First-principles data

With DFT (LDA), we obtain for YAu [P6_3/mmc, No. 194] a mean density of states in a window of roughly ±0.2 eV centred on E_F of 0.633 states/eV per atom.